Simulation summary

Formula	Symmetry	Functional	Formation energy [eV per atom]
AuAg2In2	Aea2	PBEsol	0.03